Formula, Space group, Theory, Result
Pd₅AuBi, P4/mmm, r²SCAN, number of electrons in occupied 6p states per Bi atom 3.0; mean energy of the filled bismuth 6p states measured from the Fermi level -3.85 eV
NaBi2PaS6, R3, r2SCAN+rVV10, number of electrons in occupied 3p states per S atom 4.6; normalized first moment of the occupied S 3p projected density of states about the VBM -1.90 eV
Y₄Ni₃RuSi₄, P-4m2, r²SCAN, number of electrons in occupied 3p states per Si atom 3.1; mean energy of the filled silicon 3p states measured from the Fermi level -3.25 eV
C11H12Cl2N6O, P-1, r2SCAN+rVV10, number of electrons in occupied 2p states per C atom 2.5; normalized first moment of the occupied C 2p projected density of states about the VBM -5.17 eV; number of electrons in occupied 1s states per H atom 0.6; normalized first moment of the occupied H 1s projected density of states about the VBM -6.33 eV; number of electrons in occupied 2p states per O atom 4.7; normalized first moment of the occupied O 2p projected density of states about the VBM -2.96 eV
LiBa₂CuH₆, Fm-3m, r²SCAN, number of electrons in occupied 5p states per Ba atom 6.0; normalized first moment of the occupied Ba 5p projected density of states about the VBM -13.83 eV; number of electrons in occupied 3d states per Cu atom 9.8; normalized first moment of the occupied Cu 3d projected density of states about the VBM -2.54 eV; number of electrons in occupied 1s states per H atom 1.5; normalized first moment of the occupied H 1s projected density of states about the VBM -4.21 eV
PdAu₂Ge₄, P2/m, r²SCAN, number of electrons in occupied 4d states per Pd atom 9.2; mean energy of the filled palladium 4d states measured from the Fermi level -3.81 eV; number of electrons in occupied 5d states per Au atom 9.6; mean energy of the filled gold 5d states measured from the Fermi level -5.14 eV; number of electrons in occupied 4s states per Ge atom 1.6; mean energy of the filled germanium 4s states measured from the Fermi level -8.22 eV
Sc3S4, C2/m, r²SCAN, number of electrons in occupied 3d states per Sc atom 1.7; number of electrons in occupied 3p states per S atom 4.8; mean energy of the filled sulfur 3p states measured from the Fermi level -4.40 eV
C10H15CaNO9P2, P-1, r2SCAN+rVV10, number of electrons in occupied 2p states per C atom 2.8; normalized first moment of the occupied C 2p projected density of states about the VBM -4.33 eV; number of electrons in occupied 3p states per P atom 1.3; normalized first moment of the occupied P 3p projected density of states about the VBM -4.73 eV; number of electrons in occupied 2p states per O atom 5.0; normalized first moment of the occupied O 2p projected density of states about the VBM -2.59 eV
Y9In3N2, P-3m1, r²SCAN, number of electrons in occupied 2p states per N atom 4.1; mean energy of the filled nitrogen 2p states measured from the Fermi level -4.20 eV
La₃CuAu₃, Imm2, r²SCAN, number of electrons in occupied 5d states per La atom 2.2; mean energy of the filled lanthanum 5d states measured from the Fermi level -2.28 eV; number of electrons in occupied 4f states per La atom 0.2; mean energy of the filled lanthanum 4f states measured from the Fermi level -2.23 eV; number of electrons in occupied 3d states per Cu atom 9.7; mean energy of the filled copper 3d states measured from the Fermi level -3.00 eV
SrYSb, I4/mmm, r2SCAN+rVV10, number of electrons in occupied 4d states per Y atom 2.2; mean energy of the filled yttrium 4d states measured from the Fermi level -1.73 eV; number of electrons in occupied 5s states per Sb atom 1.6; mean energy of the filled antimony 5s states measured from the Fermi level -9.80 eV; number of electrons in occupied 5p states per Sb atom 4.4; mean energy of the filled antimony 5p states measured from the Fermi level -2.99 eV
Ba₃BiO₆, P2₁/c, r²SCAN, number of electrons in occupied 2p states per O atom 5.1; mean energy of the filled oxygen 2p states measured from the Fermi level -1.25 eV
TiTaWRh, F-43m, r²SCAN, number of electrons in occupied 4d states per Rh atom 8.1; mean energy of the filled rhodium 4d states measured from the Fermi level -3.64 eV
Ba₂Ti₆O₁₁N₂, Cm, r²SCAN, number of electrons in occupied 2p states per N atom 4.1; normalized first moment of the occupied N 2p projected density of states about the VBM -1.34 eV
AgSbTe, C2/m, r2SCAN+rVV10, number of electrons in occupied 4d states per Ag atom 9.8; mean energy of the filled silver 4d states measured from the Fermi level -4.93 eV; number of electrons in occupied 5s states per Sb atom 1.9; mean energy of the filled antimony 5s states measured from the Fermi level -9.12 eV; number of electrons in occupied 5p states per Sb atom 3.2; mean energy of the filled antimony 5p states measured from the Fermi level -3.24 eV
NaTb(SO₄)₂·H₂O, P3₁21, r²SCAN, number of electrons in occupied 2p states per O atom 4.9; normalized first moment of the occupied O 2p projected density of states about the VBM -2.75 eV